Calculated properties

Co₄Ni₄N (space group I4/mmm), 1 + 1 superlattice | HSE06 | near-Fermi-level density of states (DOS, window half-width ≈ 0.4 eV): 0.359 states/eV per atom | spin polarization near the Fermi level: -37.13 % | largest local spin magnetic moment μ_spin: 1.975 μ_B
Hf₂Ni₈AgHg (space group Pmn2₁), 2 + 2 superlattice | mBEEF | near-Fermi-level density of states (DOS, window half-width ≈ 0.4 eV): 0.673 states/eV per atom
Fe₂CoAl₄ (space group I4/mmm) | LDA (remark: doubtful: the average over energy may be far from the value at the Fermi level itself, and can even change the other way) | near-Fermi-level density of states (DOS, window half-width ≈ 0.4 eV): 0.751 states/eV per atom
Hf₂Ti₂Te₃Se₃ (space group P-1), 2 + 2 superlattice | r2SCAN | near-Fermi-level density of states (DOS, window half-width ≈ 0.4 eV): 0.504 states/eV per atom | spin polarization near the Fermi level: 21.88 % | largest local spin magnetic moment μ_spin: 0.737 μ_B
hexagonal Ni₃Sn | LAK (remark: doubtful: the average over energy may be far from the value at the Fermi level itself, and can even change the other way) | near-Fermi-level density of states (DOS, window half-width ≈ 0.4 eV): 0.795 states/eV per atom
LaRuIrAsSi (space group P4mm), 1 + 1 superlattice | r2SCAN | near-Fermi-level density of states (DOS, window half-width ≈ 0.4 eV): 0.438 states/eV per atom
Ti6AlSn (space group P-3m1), 2 + 2 superlattice | r2SCAN+SOC | near-Fermi-level density of states (DOS, window half-width ≈ 0.4 eV): 0.970 states/eV per atom
FeNiPd₃Au (space group Pmmm), 1 + 1 superlattice | GAM | near-Fermi-level density of states (DOS, window half-width ≈ 0.4 eV): 0.833 states/eV per atom | spin polarization near the Fermi level: -58.76 % | largest local spin magnetic moment μ_spin: 3.330 μ_B
MnOF2 (space group P4/mmm) | r2SCAN+rVV10 | near-Fermi-level density of states (DOS, window half-width ≈ 0.4 eV): 0.335 states/eV per atom | spin polarization near the Fermi level: 100 % | largest local spin magnetic moment μ_spin: 3.135 μ_B
BaSrCaIn₂Sb₄ (space group Cm), 1 + 1 superlattice | rMS-RPBEl | near-Fermi-level density of states (DOS, window half-width ≈ 0.4 eV): 0.219 states/eV per atom
CdSbP (space group R3m) | r2SCAN | near-Fermi-level density of states (DOS, window half-width ≈ 0.4 eV): 0.348 states/eV per atom
Y4AlGaSn4 (space group Pmmn), 2 + 2 superlattice | r2SCAN | near-Fermi-level density of states (DOS, window half-width ≈ 0.4 eV): 0.448 states/eV per atom
Mg₄RhNiAuAg (space group R3m), 1 + 1 superlattice | PBEsol | near-Fermi-level density of states (DOS, window half-width ≈ 0.4 eV): 0.442 states/eV per atom
V₂Ru₃Ir₃ (space group R-3m), 2 + 2 superlattice | SOGGA | near-Fermi-level density of states (DOS, window half-width ≈ 0.4 eV): 0.793 states/eV per atom
ZrTiGaC (space group Pm), 1 + 1 superlattice | SG4 | near-Fermi-level density of states (DOS, window half-width ≈ 0.4 eV): 0.464 states/eV per atom
CaIrPtSiGe (space group Pmm2), 1 + 1 superlattice | optB86b-vdW | near-Fermi-level density of states (DOS, window half-width ≈ 0.4 eV): 0.366 states/eV per atom